Calculated properties

Q: What does rev-vdW-DF2 give for PtS₂Se₂Sn (P2/m)?
A: The hole mass (harmonic mean over directions) is 0.251 m_e, the shear modulus (Hill average) is 25.44 GPa and the Young's modulus (Hill average) is 62.99 GPa.

Task: estimate the LDA result for Cd₅Se₅TeZn (Cm) (remark: doubtful: the gap is so narrow that the bands may be inverted).
Answer: hole mass (harmonic mean over directions) 0.104 m_e

Q: What does GLLB-SC give for AuBr₂Na (R-3m) (under 0.5 GPa pressure) (remark: doubtful)?
A: The hole mass (harmonic mean over directions) is 1.082 m_e.

Task: estimate the LDA result for GeTeO4 (Cmmm).
Answer: hole mass (harmonic mean over directions) 0.560 m_e

Q: What does LDA give for a sheet of SnSc2Te4?
A: The hole mass (harmonic mean over directions) is 0.355 m_e.

Task: estimate the revPBE result for Ge₂O₆SnTi (Pmm2) (remark: doubtful).
Answer: hole mass (harmonic mean over directions) 0.857 m_e

Q: What does GGA-PBEsol give for Cr₂F₈LiNa (Immm) (remark: doubtful)?
A: The hole mass (harmonic mean over directions) is 6.183 m_e.

Task: estimate the GGA-PBE result for Ba2SbI (P3m1) (remark: doubtful).
Answer: hole mass (harmonic mean over directions) 1.503 m_e

Task: estimate the GGA-PBE result for Al₂AsLaO₆ (R32).
Answer: hole mass (harmonic mean over directions) 1.887 m_e

Task: estimate the GGA-PBEsol result for KLaO₆Sn₂ (Amm2) ((010) in-plane biaxial strain of -2%) (remark: doubtful).
Answer: hole mass (harmonic mean over directions) 1.711 m_e

Task: estimate the LDA result for HfO₆SiZr (P2) (+4.5% strain applied along the [010] axis) (remark: doubtful).
Answer: hole mass (harmonic mean over directions) 2.286 m_e

Q: What does GGA-PBEsol give for HfO₆Sr₂Ti (P4/mmm) ((110) in-plane biaxial strain of +1.5%) (remark: doubtful)?
A: The hole mass (harmonic mean over directions) is 1.263 m_e.

Q: What does GGA-PBE give for ordered Sc₀.₂₅Al₀.₇₅N (P3m1)?
A: The hole mass (harmonic mean over directions) is 1.379 m_e.

Q: What does r²SCAN give for Al₂B₃GaN₆ (P3m1)?
A: The hole mass (harmonic mean over directions) is 0.708 m_e.

Task: estimate the PBE+D3(BJ) result for ordered MoS₁.₅Se₀.₅ (P-3m1).
Answer: hole mass (harmonic mean over directions) 0.847 m_e

Q: What does GGA-PBE give for ordered Zr₀.₅Hf₀.₅O₂ (P2/c) (remark: doubtful)?
A: The hole mass (harmonic mean over directions) is 1.160 m_e.

Task: estimate the GGA-PBE result for NaBiSn2O6 (P4mm) (at 4.5 GPa).
Answer: hole mass (harmonic mean over directions) 1.919 m_e

Q: What does GGA-PBE give for CuBiF4 (R-3m) (at 7.5 GPa) (remark: doubtful)?
A: The hole mass (harmonic mean over directions) is 5.708 m_e.

Task: estimate the r²SCAN result for inverse spinel Ga₂MgO₄ (Imma) (-0.8% strain applied along the [010] axis) (remark: doubtful).
Answer: hole mass (harmonic mean over directions) 0.964 m_e

Q: What does GGA-PBE give for SnSi7C8 (Cm) (-4.5% uniaxial strain along [001], other dimensions held)?
A: The hole mass (harmonic mean over directions) is 1.583 m_e, the energy relative to the unstrained cell is 32.43 meV/atom and the uniaxial stress, positive in tension is -21.14 GPa.

Experimentally, unstrained ZnS (phase not stated) has a hole mass of 0.58 m_e (300 K, zincblende and wurtzite not distinguished).
Task: estimate the r²SCAN result for 10H-ZnS (P63mc) (-0.8% biaxial strain in the (0001) plane).
Answer: hole mass (harmonic mean over directions) 0.468 m_e, energy relative to the unstrained cell 1.347 meV/atom and mean in-plane stress, positive in tension -1.286 GPa

Task: estimate the LDA result for Pb7Bi4Se13 (C2/m) (+0.5% uniaxial strain along [100]).
Answer: hole mass (harmonic mean over directions) 1.376 m_e, energy relative to the unstrained cell 0.096 meV/atom and uniaxial stress, positive in tension 0.226 GPa

Task: estimate the GGA-PBE result for AlBi₂O₆Sc (P4/mmm).
Answer: hole mass (harmonic mean over directions) 1.468 m_e

Q: What does GGA-PBEsol give for hexagonal delafossite CuO₂Sc (remark: doubtful)?
A: The hole mass (harmonic mean over directions) is 1.843 m_e.

Task: estimate the PW91 result for C₂HfO₈Sn (I-4m2) (under 1.5 GPa pressure).
Answer: hole mass (harmonic mean over directions) 2.140 m_e

Task: estimate the GGA-PBEsol result for ordered Ga₀.₈Al₀.₂As (Imm2).
Answer: hole mass (harmonic mean over directions) 0.100 m_e

Task: estimate the LDA result for Pb₄SSeTe₂ (Pm).
Answer: hole mass (harmonic mean over directions) 0.163 m_e

Q: What does GGA-PBE give for AuCl₆K₂Y (Fm-3m) (in the K₂AuSbCl₆ lattice)?
A: The hole mass (harmonic mean over directions) is 0.858 m_e.

Task: estimate the PBE+D3(BJ) result for cristobalite-type BO₄P (remark: doubtful).
Answer: hole mass (harmonic mean over directions) 3.684 m_e

Task: estimate the vdW-DF-C09 result for Al₆AsP₅ (P3m1).
Answer: hole mass (harmonic mean over directions) 0.398 m_e

Task: estimate the GGA-PBEsol result for C₇Si (P3m1).
Answer: hole mass (harmonic mean over directions) 0.610 m_e

Q: What does GGA-PBE give for InN₂Y (P4/nmm)?
A: The hole mass (harmonic mean over directions) is 0.730 m_e, the shear modulus (Hill average) is 98.51 GPa, the Young's modulus (Hill average) is 243.6 GPa, the elastic constant C11 is 279.3 GPa and the elastic constant C12 is 57.11 GPa.